Computed values

crystal  system  method  remark  ³¹P isotropic hyperfine interaction a_iso [MHz]  axial hyperfine parameter b of phosphorus-31 (with A∥ = a + 2b) [MHz]
zinc-blende indium monophosphide  cadmium-cadmium pair (CdIn–CdIn), charge -1, spin 1/2, about C2v symmetry, nucleus: P with 4 In at 2.56 to 2.57 Å, 8.34 Å from the atom with the most spin, mean of 2 alike  DD-PBE0 on HSE06 geometries  probably depends on the cell's size; the isotropic part lacks core polarization  6.02  10.4
zinc-blende gallium monophosphide  magnesium-magnesium pair (MgGa–MgGa), charge -1, spin 1/2, about C2v symmetry, nucleus: P with 2 Ga at 2.30 to 2.31 Å and 2 Mg at 2.49 to 2.50 Å, with the most spin  PBEsol on HSE06 geometries  probably depends on the cell's size; the isotropic part lacks core polarization; in a test radical the isotropic part was over 25% off the all-electron value  33.7  72.4